Calculated properties

Crystal	Space group	Method	Result
Mg2Sc3AlO8	R-3m	PBEsol	Hill shear modulus 78.65 GPa; VRH Young's modulus 202.5 GPa; c11 281.7 GPa; c12 109.8 GPa; c13 90.10 GPa
YSc2InN4	P4/mmm	PBEsol	V/N 12.4 Å³ per atom